DFT-PBEsol run on NiSiP2 (space group P-4m2, No. 115), neutral P monovacancy (V_P), 32-atom simulation cell finished: DOS within ~0.4 eV of EF = 0.420 states/eV per atom
DFT (r2SCAN) run on L21 GaCo2Nb, Sn at the Ga position (Sn_Ga), 1-in-8 replacement finished: DOS within ~0.4 eV of EF = 0.204 states/eV per atom, spin polarisation of the electronic states near the Fermi level = 82.75 %, net μ_spin per cell = 17 Bohr magnetons, largest single-site spin moment (m_max) = 1.225 Bohr magnetons
DFT-PBEsol run on Pd5RuGeSi2 (space group Amm2, No. 38) finished: DOS within ~0.4 eV of EF = 0.479 states/eV per atom
DFT-PBEsol run on ordered Zr0.5Ti0.5Fe (space group P4/mmm, No. 123), Mg at the Ti position (Mg_Ti), 1-in-8 replacement finished: DOS within ~0.4 eV of EF = 0.536 states/eV per atom
HSE06+D3(BJ) run on ZrSeTe (space group Cm, No. 8), Sb at the Te position (Sb_Te) (site 1 of 4), 1-in-12 replacement finished: DOS within ~0.4 eV of EF = 0.162 states/eV per atom
DFT (LDA) run on Ni3Mo4 (space group P6/mmm, No. 191) finished: DOS within ~0.4 eV of EF = 1.152 states/eV per atom
HISS run on VTiS3 (space group P2_1/m, No. 11), Se at the S position (Se_S) (4-fold site), 1-in-18 replacement (remark: doubtful: the cells may be in different spin or electronic states, so their differences needn't come from the stated change) finished: DOS within ~0.4 eV of EF = 0.368 states/eV per atom
hybrid DFT (HSE06) run on Ti3SiGe5 (space group C2, No. 5) finished: DOS within ~0.4 eV of EF = 0.334 states/eV per atom, ΔE_mix vs. P6222 TiSi2 and P6222 TiGe2 = 10.73 meV per atom
HSE12 run on BaOs4Sb12 (space group Im-3), neutral Sb vacancy, 34-atom cell finished: DOS within ~0.4 eV of EF = 0.383 states/eV per atom
hybrid DFT (HSE06) run on Ru2VNb (space group P4/mmm, No. 123), neutral Ru antisite on the vanadium site (Ru_V), 32-atom simulation cell finished: DOS within ~0.4 eV of EF = 0.693 states/eV per atom
DFT-PBEsol run on AgRh2Se4 (space group I4_1/amd, No. 141), Cl at the Se position (Cl_Se), 1-in-16 replacement finished: DOS within ~0.4 eV of EF = 0.443 states/eV per atom
DFT (r2SCAN) run on NiCrSrP2 (space group I-4m2, No. 119), neutral Sr monovacancy (V_Sr), 25-atom simulation cell finished: DOS within ~0.4 eV of EF = 0.306 states/eV per atom, spin polarisation of the electronic states near the Fermi level = 54.46 %, net μ_spin per cell = 7.996 Bohr magnetons, largest single-site spin moment (m_max) = 2.212 Bohr magnetons
DFT (r2SCAN) run on SnRh6Mg5 (space group C2/m, No. 12) finished: DOS within ~0.4 eV of EF = 0.428 states/eV per atom
hybrid DFT (HSE06) run on Co2FeSi (space group Fm-3m), Pb substituting for Si, 1 in 8 finished: DOS within ~0.4 eV of EF = 0.115 states/eV per atom, spin polarisation of the electronic states near the Fermi level = 98.00 %, net μ_spin per cell = 48 Bohr magnetons, largest single-site spin moment (m_max) = 3.333 Bohr magnetons
DFT-PBEsol run on InZn11Ru2 (space group P1, No. 1), close dopant pair finished: DOS within ~0.4 eV of EF = 0.373 states/eV per atom, pairwise interaction energy ΔE_int (positive = repulsive) = 0.043 eV
r2SCAN+D3(BJ) run on Sc5CO5 (space group C2/m, No. 12), neutral O monovacancy (V_O) (site 3 of 3), 33-atom simulation cell finished: DOS within ~0.4 eV of EF = 0.201 states/eV per atom
r2SCAN+rVV10 run on Sc6RuTe2 (space group P-62m) finished: DOS within ~0.4 eV of EF = 0.897 states/eV per atom
r2SCAN+D3(BJ) run on Mo3TiS4Se4 (space group P3m1, No. 156), neutral Se monovacancy (V_Se) (site 1 of 4), 36-atom simulation cell finished: DOS within ~0.4 eV of EF = 0.184 states/eV per atom
DFT-PBEsol run on GaZr4C2 (space group Cmcm, No. 63), Ta at the Zr position (Ta_Zr) (4-fold site), 1-in-24 replacement finished: DOS within ~0.4 eV of EF = 0.507 states/eV per atom
hybrid DFT (HSE06) run on SnAg6Sb (space group P-6m2, No. 187) finished: DOS within ~0.4 eV of EF = 0.237 states/eV per atom
r2SCAN+SOC run on Ti3B4 (space group C2/m, No. 12) finished: DOS within ~0.4 eV of EF = 0.367 states/eV per atom
hybrid DFT (HSE06) run on Sn2In2Cu (space group C2/c, No. 15), neutral Cu monovacancy (V_Cu), 30-atom simulation cell finished: DOS within ~0.4 eV of EF = 0.380 states/eV per atom
DFT (r2SCAN) run on Mn2FePt3Ni6 (space group P4/mmm) finished: DOS within ~0.4 eV of EF = 0.538 states/eV per atom, spin polarisation of the electronic states near the Fermi level = -35.19 %, largest single-site spin moment (m_max) = 3.732 Bohr magnetons
r2SCAN+rVV10 run on Al3Ag5 (space group R3m, No. 160) (remark: doubtful) finished: DOS within ~0.4 eV of EF = 0.261 states/eV per atom
GFN1-xTB (tight binding) run on niobium diselenide (NbSe2) (space group P6_3/mmc, No. 194), Li at the Nb position (Li_Nb) (site 1 of 2), 1-in-12 replacement finished: DOS within ~0.4 eV of EF = 1.010 states/eV per atom
BEEF-vdW run on AlCo2YC (space group Cmcm, No. 63), Rh at the Co position (Rh_Co), 1-in-12 replacement finished: DOS within ~0.4 eV of EF = 0.610 states/eV per atom
DFT-PBEsol run on NiFe7 (space group R-3m, No. 166), neutral Ni monovacancy (V_Ni), 32-atom simulation cell finished: DOS within ~0.4 eV of EF = 1.077 states/eV per atom, spin polarisation of the electronic states near the Fermi level = -2.10 %, net μ_spin per cell = 67.04 Bohr magnetons, largest single-site spin moment (m_max) = 2.560 Bohr magnetons
OFR2 run on AgPdF4 (space group C2/c, No. 15), Cl at the F position (Cl_F) (2-fold site), 1-in-16 replacement finished: DOS within ~0.4 eV of EF = 0.476 states/eV per atom
BLYP run on Au2Ti (space group I4/mmm, No. 139), Ta at the Ti position (Ta_Ti), 1-in-9 replacement finished: DOS within ~0.4 eV of EF = 0.692 states/eV per atom, spin polarisation of the electronic states near the Fermi level = 29.38 %, net μ_spin per cell = 4.009 Bohr magnetons, largest single-site spin moment (m_max) = 0.465 Bohr magnetons
rVV10 run on Ga5U3 (space group Cmmm, No. 65) finished: DOS within ~0.4 eV of EF = 1.851 states/eV per atom, Hill-averaged shear modulus GH = 41.54 GPa, Young's modulus E in the Hill approximation = 108.9 GPa, Voigt-Reuss-Hill Poisson ratio ν_VRH = 0.311
DFT (r2SCAN) run on Au3Sb2 (space group P2_1/c, No. 14) finished: DOS within ~0.4 eV of EF = 0.338 states/eV per atom
r2SCAN+rVV10 run on MoY3C3 (space group Cmcm, No. 63), neutral Mo antisite on the Y site (Mo_Y) (site 1 of 2), 28-atom simulation cell finished: DOS within ~0.4 eV of EF = 0.354 states/eV per atom